r²SCAN+rVV10 gives 5.6 HCl/nm² adsorbed on hydroxylated monoclinic ZrO$_2$(001) with an initial bridging-OH coverage of 7.5 nm⁻² (A = 1.07 nm² per surface cell) (remark: a rebuilt layer, which a real surface needn't reach; from a provisional projection) a mean H-O ICOHP for added hydrogen bonded to 1 O of -8.57 eV and a mean ICOBI per H–O bond, added H with 1 O neighbors of 0.68.